Calculated properties

1. the reaction cyclo[C(CH2CH3)CH2CH2CH2CH]* → cyclo[C(CH2CH3)CH2CH2CHCH]* + H* on Ru(10-15): rev-vdW-DF2 (remark: not checked against measurements) ΔE_rxn (species adsorbed separately) -0.43 eV
2. MoO(OH)* dissociation into MoO* and OH* on Mo(111): r²SCAN+rVV10//rev-vdW-DF2 (remark: this method puts whole depositions too far uphill) ΔE_rxn (species adsorbed separately) 0.41 eV